DFT-HSE06 run on monoclinic Ga2O3, substitutional arsenic impurity at the gallium site, 6-fold O-coordinated Ga site, mean distance 2.00 Å, total magnetic moment 1 μB for q = +1 and 0 μB for q = 0, metastable configuration for q = +1 (remark: one charge is never the lowest (negative U); such energies were too low in their lab check) finished: vertical emission energy if radiative (electron capture at charge +1) = 0.31 eV, vertical photoionization energy (electron release from charge 0) = 2.82 eV